Computed values

PbAl$_{3}$ (space group Pm$\bar{3}$m) by EAM (force field) → elastic Debye temperature 139.5 K
IrTaSi (space group F$\bar{4}$3m), uniaxially strained by -1.5% along [111] by PET-MAD-S 1.6 (machine-learned potential) → lowest optical phonon at the zone centre (negative if imaginary) 203.4 cm⁻¹
L12 InPt$_{3}$, uniaxially strained by +1.2% along [001] by HSE06 (remark: without LO-TO splitting) → top optical phonon 185 cm-1
PtCuWV (space group Pmmm) by HSE12s → lowest optical phonon at the zone centre (negative if imaginary) 105.5 cm⁻¹
SeS (space group P1), +3% biaxial strain in the (010) plane by r²SCAN+rVV10 (remark: doubtful: it relaxed to a cell whose proportions differ from the given one's by over 8%) → energy relative to the unstrained cell 7.706 meV/atom, mean in-plane stress, positive in tension 1.626 GPa
MgB$_{2}$GeN$_{4}$ (space group I$\bar{4}$2m), uniaxially strained by -1.2% along [100] by PBEsol → lowest optical phonon at the zone centre (negative if imaginary) 312.4 cm⁻¹, mean electronic relative permittivity 5.426, long-wavelength refractive index (mean over directions) 2.329
tetragonal NbYO$_{4}$ (space group I4$_{1}$/a), +2.4% (001) biaxial strain by PBEsol → static permittivity 20
CrGeSTe (space group R-3m) by PBEsol+DMFT → largest lasting moment of a d shell in the paramagnet 4.313 μB, largest instantaneous moment of a d shell 4.398 μB
V$_{5}$Ta (space group Cmmm) by r2SCAN → volume 14 Å³/atom
TlCaN (space group P4/nmm) by PBEsol → volume 19 Å³/atom
VRu2Si (space group Fm-3m), at 2.5 GPa by r2SCAN (remark: not the ground state) → net moment 0.2 μB/atom
ScLuS$_{2}$O$_{6}$ClF (space group Pm) by DD-r²SCANH → calculated band gap 6.8 eV